## amorphous SiO2 with 4.1 OH/nm², MoO2Cl2 adsorbed on a full inhibitor layer of hexamethyldisilazane (bound by SiMe3(NHSiMe3) + H* → SiC3H9* + SiC3H11N; 2.8 per nm²), 1.45 nm² surface unit cell, gas-phase pressure of 10 Pa
transition-state theory on r²SCAN+rVV10 results
remark: not checked against measurements; one patch of a glass that a learned potential made; the slab has a lower form; with estimated vibrations
log10 of the equilibrium fractional coverage by the intact molecule at 400 °C, ignoring reactions: -10.2